Calculated properties

Formula	Space group	Theory	Result	observed
triclinic LiVP4O12·6H2O	#2	r2SCAN+rVV10	density 2.13 g/cm³; energy relative to competing phases 53 meV/atom; cohesive energy of the solid 4.52 eV per atom	-
PtGeTe	P213	DFT-r2SCAN	density 10.53 g/cm³; energy relative to competing phases 29 meV/atom; cohesive energy of the solid 4.41 eV per atom	-
orthorhombic BaSc2Te4	#62	r2SCAN+rVV10	density 5.49 g/cm³; energy relative to competing phases -32 meV/atom; cohesive energy of the solid 4.62 eV per atom	-
Na2UTe2O10	C2/m	r2SCAN+rVV10	density 5.69 g/cm³; energy relative to competing phases 36 meV/atom; cohesive energy of the solid 4.69 eV per atom	-
RaPd2P4	I4/mmm	DFT-r2SCAN	density 6.55 g/cm³; energy relative to competing phases 29 meV/atom; cohesive energy of the solid 4.03 eV per atom; total DOS at the Fermi energy 0.26 per eV per atom	-
delta′-dititanium nitride	-	DFT-r2SCAN	density 4.83 g/cm³; energy relative to competing phases 15 meV/atom; cohesive energy of the solid 6.15 eV per atom; total DOS at the Fermi energy 0.40 per eV per atom	Ti2N (P42/mnm): density = 4.91 g/cm³ (X-ray density)
orthorhombic YPtCu	#63	r2SCAN+rVV10	density 10.44 g/cm³; energy relative to competing phases 43 meV/atom; cohesive energy of the solid 5.69 eV per atom; total DOS at the Fermi energy 0.45 per eV per atom	-
tetragonal TlAgTe2	#129	DFT-r2SCAN	density 7.72 g/cm³; energy relative to competing phases -3 meV/atom; cohesive energy of the solid 2.57 eV per atom; total DOS at the Fermi energy 0.45 per eV per atom	-